At the PBEsol level, a 2D sheet of SnSSe (remark: doubtful) shows an ionization energy of 6.3 eV. At the PBE level, a 2D sheet of MgCdCl4 shows an ionization energy of 8.0 eV. At the HSE06 level, a sheet of CdZnCl4 shows an ionization energy of 8.7 eV. According to HSE03, a 2D sheet of PbHgSe2 (strained -1.5% along both in-plane axes) (remark: doubtful) has an ionization energy of 6.0 eV. At the HSEsol level, a 2D sheet of HfZrSnSe6 shows an ionization energy of 6.3 eV. According to r²SCAN+rVV10, a 2D sheet of V2S3Se (strained +2% along both in-plane axes) (remark: doubtful) has an ionization energy of 6.0 eV. At the PBE+U level, a 2D sheet of titanium nitride iodide (uniaxial strain ε_xx = +4%, x ∥ shortest lattice vector) shows an ionization energy of 5.6 eV. At the HSE06@PBE level, a 2D sheet of tin monoxide (uniaxial strain ε_yy = +1%, y in-plane and ⊥ shortest lattice vector) shows an ionization energy of 6.0 eV. According to PBE, a 2D sheet of Bi2Sb4Se3Te6 has an ionization energy of 5.1 eV. At the PBEsol level, a sheet of ZnGeCl6 (on the lattice of ZnGeBr6) shows an ionization energy of 7.8 eV. According to AM05, a 2D sheet of BiSb3Se6 has an ionization energy of 5.4 eV. At the PBE+SOC level, a sheet of TlGaTe2 (remark: doubtful) shows an ionization energy of 4.7 eV.